First-principles data

With r2SCAN, we obtain for HfTa23C12 (#156) a net magnetic moment μ of 0.0 Bohr magnetons per atom. With r2SCAN, we obtain for Ti7NbN8 (#225) a net magnetic moment μ of 0.0 Bohr magnetons per atom.